Computed values

BiNiO3 [P21/m] by r²SCAN+U => ρ_calc 9.06 g/cm^3
Cs2NiCo3F12 [C2/m] by r²SCAN+U => ρ_calc 4.40 g/cm^3
HfTaRu2 [Fm-3m, #225] by r2SCAN meta-GGA => ρ_calc 14.4 g/cm^3
Ca2Ni3As4 [P4mm, #99] by r2SCAN meta-GGA => ρ_calc 5.83 g/cm^3
ZnIn5Ga4 [C2/m, #12] by r2SCAN meta-GGA (remark: elastically unstable) => ρ_calc 6.88 g/cm^3
CuCoO3 [R-3, #148] by r²SCAN+U => ρ_calc 6.31 g/cm^3
CeNiGa2 [Cmmm] by r2SCAN meta-GGA => ρ_calc 7.41 g/cm^3
alpha-uranium tetrafluoride oxide by r2SCAN meta-GGA => ρ_calc 5.63 g/cm^3
RbMgPO4·6H2O [Pmn21, #31] by r²SCAN+rVV10 => ρ_calc 2.25 g/cm^3
YAuOSe [P4/nmm, #129] by r2SCAN meta-GGA => ρ_calc 8.63 g/cm^3
ordered Sn0.5Ge0.5Se [P21/m, #11] by r²SCAN+rVV10 => ρ_calc 5.86 g/cm^3
AgGa2Al [R3m] by r2SCAN meta-GGA (remark: elastically unstable) => ρ_calc 6.73 g/cm^3
Co5Zn4 [I4/mmm, #139] by r2SCAN meta-GGA => ρ_calc 8.53 g/cm^3
SrGa5 [I4/mmm, #139] by r2SCAN meta-GGA => ρ_calc 5.75 g/cm^3
Y3CoGa [C2/m, #12] by r2SCAN meta-GGA => ρ_calc 5.42 g/cm^3
CuRh5Se8 [F-43m, #216] by r2SCAN meta-GGA => ρ_calc 7.33 g/cm^3